Calculated properties

Crystal  Symmetry  Theory  Remark  Enthalpy of formation [eV per atom]  expt.
CdZn5Sb4  P-42m  PBEsol  -  0.18  -
In3Cu  Pm-3m, no. 221  r2SCAN  doubtful: it includes the strain energy of another functional's geometry  0.18  -
57R-SiC  R3m, no. 160  r2SCAN  doubtful: it includes the strain energy of another functional's geometry  -0.36  SiC (cubic, beta, F-43m): formation enthalpy = -65.3 kJ/mol (298.15 K)
In5Ga3Te3Se5  Cm  r²SCAN+rVV10  doubtful: it includes the strain energy of another functional's geometry  -0.53  -
tetragonal WO3  P4/ncc, no. 130  LAK  doubtful: it includes the strain energy of another functional's geometry  -2.40  WO3 (monoclinic, P21/c): formation enthalpy = -842.7 kJ/mol (298 K)
WPtTe4  P2/m  rSCAN  doubtful: it includes the strain energy of another functional's geometry  -0.05  -
SnRe4Y2GeC2  Amm2, no. 38  PET-OMat-S (machine-learned potential)  -  -0.15  -
NiEr3Ge2  Pnma, no. 62  PBE  -  -0.80  -
CsCl-type MoTa  -  PBEsol  -  -0.19  -
GaPtMn2  Pmmm, no. 47  TPSS  doubtful: it includes the strain energy of another functional's geometry  -0.30  -
Hg3SnSe2Te2  Pm, no. 6  SevenNet-0 (machine-learned potential)  doubtful: it includes the strain energy of another functional's geometry  -0.16  -
Sn2NiPdCu4  Pmm2, no. 25  PBEsol  -  -0.15  -
SiO2  C2, no. 5  PBE  doubtful: it includes the strain energy of another functional's geometry  -2.63  SiO2 (alpha quartz, P3121): formation enthalpy = -910.7 kJ/mol, or -3.146 eV/atom (single crystal, 298.15 K)
AgNi2Sn  Pmm2  PBEsol  -  -0.02  -
α-NiS  -  PW91  doubtful: it includes the strain energy of another functional's geometry  -0.28  formation enthalpy = -92.8 kJ/mol (NiAs type, 298 K)
SnIn2Ag2  Cm, no. 8  LDA  -  0.06  -